Computed values

Task: estimate the r²SCAN+rVV10 result for Cs2Rb3TlBr6 (C2/m).
Answer: average Bader volume of Cs 39.8 Å^3, average Bader volume of Rb 29.8 Å^3, average Bader volume of Tl 35.9 Å^3 and average Bader volume of Br 47.2 Å^3

Q: What does r²SCAN+rVV10 give for Ca5GeBr12 (C2/m)?
A: The average Bader volume of Ca is 13.7 Å^3, the average Bader volume of Ge is 17.8 Å^3 and the average Bader volume of Br is 39.9 Å^3.

Task: estimate the r²SCAN+rVV10 result for C20H14F4N4O2 (P-1).
Answer: average Bader volume of C 8.8 Å^3, average Bader volume of H 5.5 Å^3, average Bader volume of O 18.6 Å^3, average Bader volume of N 13.7 Å^3 and average Bader volume of F 14.6 Å^3

Q: What does r2SCAN give for CmMnPO (P4/nmm)?
A: The Bader basin volume averaged over Cm sites is 18.1 Å^3, the average Bader volume of Mn is 12.4 Å^3, the average Bader volume of P is 24.9 Å^3 and the average Bader volume of O is 12.1 Å^3.

Task: estimate the r2SCAN result for La2Ir5B4 (Fmmm).
Answer: average Bader volume of La 19.1 Å^3, average Bader volume of Ir 17.9 Å^3 and average Bader volume of B 7.9 Å^3

Q: What does r²SCAN+rVV10 give for K7O2I2Cl (I4/mmm)?
A: The average Bader volume of K is 22.3 Å^3, the average Bader volume of O is 20.5 Å^3, the average Bader volume of I is 61.1 Å^3 and the average Bader volume of Cl is 43.6 Å^3.

Q: What does r2SCAN give for CaRh6SbAs3 (P-6m2)?
A: The average Bader volume of Ca is 12.6 Å^3, the average Bader volume of Rh is 16.8 Å^3, the average Bader volume of Sb is 15.2 Å^3 and the average Bader volume of As is 16.6 Å^3.

Q: What does r2SCAN give for ScPtZn11 (C2/m)?
A: The average Bader volume of Sc is 12.6 Å^3, the average Bader volume of Pt is 21.1 Å^3 and the average Bader volume of Zn is 14.5 Å^3.

Q: What does r2SCAN give for Sc2CoNi (P4/mmm)?
A: The average Bader volume of Sc is 10.8 Å^3, the average Bader volume of Co is 20.4 Å^3 and the average Bader volume of Ni is 20.7 Å^3.

Q: What does r2SCAN give for ZrTaN3 (Pnma)?
A: The average Bader volume of Zr is 10.1 Å^3, the average Bader volume of Ta is 9.6 Å^3 and the average Bader volume of N is 11.3 Å^3.

Q: What does r2SCAN give for Sc4CuC2 (Cmcm)?
A: The average Bader volume of Sc is 11.6 Å^3, the average Bader volume of Cu is 28.1 Å^3 and the average Bader volume of C is 18.9 Å^3.

Q: What does r2SCAN give for Zr2TiC2 (C2/m)?
A: The average Bader volume of Zr is 14.6 Å^3, the average Bader volume of Ti is 13.8 Å^3 and the average Bader volume of C is 14.9 Å^3.

Q: What does r2SCAN give for Ca2MgGa3 (Cm)?
A: The average Bader volume of Ca is 15.2 Å^3, the average Bader volume of Mg is 9.3 Å^3 and the average Bader volume of Ga is 31.8 Å^3.

Q: What does r²SCAN+rVV10 give for Tl3NbS4 (P-1)?
A: The average Bader volume of Tl is 30.1 Å^3, the average Bader volume of Nb is 14.0 Å^3 and the average Bader volume of S is 29.8 Å^3.

Task: estimate the r2SCAN result for ScHfInGa (P4mm).
Answer: average Bader volume of Sc 13.1 Å^3, average Bader volume of Hf 17.6 Å^3, average Bader volume of In 26.6 Å^3 and average Bader volume of Ga 22.6 Å^3

Task: estimate the r²SCAN+rVV10 result for Ca3Ce2UAs6 (C2/m).
Answer: average Bader volume of Ca 14.4 Å^3, average Bader volume of Ce 20.8 Å^3, average Bader volume of U 21.1 Å^3 and average Bader volume of As 34.8 Å^3

Task: estimate the r2SCAN result for IrZn4Ga (C2/c).
Answer: average Bader volume of Ir 20.7 Å^3, average Bader volume of Zn 13.1 Å^3 and average Bader volume of Ga 13.8 Å^3

Task: estimate the r²SCAN+rVV10 result for CrNb2Te6 (P-1).
Answer: average Bader volume of Nb 15.5 Å^3, average Bader volume of Cr 11.8 Å^3 and average Bader volume of Te 34.2 Å^3

Q: What does r2SCAN give for La3Ga11 (Immm)?
A: The average Bader volume of La is 22.7 Å^3 and the average Bader volume of Ga is 20.0 Å^3.

Q: What does r2SCAN give for K4Pa3UN8 (R-3m)?
A: The average Bader volume of K is 20.0 Å^3, the average Bader volume of Pa is 17.6 Å^3, the average Bader volume of U is 17.4 Å^3 and the average Bader volume of N is 16.7 Å^3.

Task: estimate the r²SCAN+rVV10 result for La6Ge2SbSe3 (C2/m).
Answer: average Bader volume of La 23.9 Å^3, average Bader volume of Ge 37.0 Å^3, average Bader volume of Sb 41.5 Å^3 and average Bader volume of Se 35.1 Å^3

Q: What does r2SCAN give for AgCoSe2 (P21/m)?
A: The average Bader volume of Ag is 25.2 Å^3, the average Bader volume of Co is 10.2 Å^3 and the average Bader volume of Se is 22.5 Å^3.

Task: estimate the r²SCAN+rVV10 result for Er5Bi3 (Pnma).
Answer: average Bader volume of Er 20.6 Å^3 and average Bader volume of Bi 40.1 Å^3

Q: What does r²SCAN+rVV10 give for Li3Sr2Br7 (Cmc21)?
A: The average Bader volume of Li is 4.2 Å^3, the average Bader volume of Sr is 19.7 Å^3 and the average Bader volume of Br is 43.2 Å^3.